First-principles data

compound  symmetry  case  method  remark  surface energy γ [J m-2]
Br1 Cl5 Cs2(010)  #11  -  r²SCAN  -  0.09
Al1 Mn1 Si1(103)  #107  spin polarization neglected  r²SCAN  may be polar  2.44
Ga2 O5 Sr2(001)  #61  -  r²SCAN  -  1.15
Mo3Sb4AsTe2  I4/mmm  (111) surface  r2SCAN+rVV10  -  1.33
Na6MgCl8  Fm-3m  (311) surface  r²SCAN  -  0.37
Al4 Au1 Sr1(150)  #63  -  r²SCAN  perhaps lowered by a distortion  0.87
Co4 Cr2 O9(01-12)  #165  -  r²SCAN  -  1.66
TbTeF  P213  (221) surface  r²SCAN  -  0.55
Zn4Ga5Al3O16  Pmma  (001) surface  r²SCAN  may be polar  2.01
As1 Ge1 O6 Y1(201)  #11  -  r²SCAN  perhaps lowered by a distortion  0.81
Na2CaTi3W3FeCo5As9  Cm  (101) surface, no spin  r²SCAN  may be polar  1.46
Cu1 Ge1 Mg2 Ni1 P1(011)  #25  spin polarization neglected  PBEsol  -  1.14
K1 S2 Sb1(010)  #15  -  r2SCAN+rVV10  -  0.26
PdO2 (palladium dioxide)  #60  (100) face  r2SCAN+rVV10  -  1.08
CuReO4 (copper(I) perrhenate)  #63  (011) face  r2SCAN+U  -  0.23
Al19 Fe7 Ga5(11-20)  #146  spin polarization neglected  r²SCAN  may be polar  1.66
S1 Se9(01-11)  #152  -  r2SCAN+rVV10  may be polar  0.23
Cs6TlMnO6  P21/m  (011) surface  r²SCAN  perhaps lowered by a distortion  0.22
Cs5 Se6 V2(111)  #12  -  PBEsol  perhaps lowered by a distortion  0.15
Ba3 O9 Tb4(01-12)  #155  -  r²SCAN  -  0.91
C3 P4 Sc8(11-23)  #166  -  r²SCAN  -  1.19
RuB (ruthenium monoboride)  #109  (105) face  r²SCAN  -  2.71
Os1 Ta3(102)  #123  -  r²SCAN  -  2.86
TiFeSb  F-43m  (110) surface  r²SCAN  -  1.52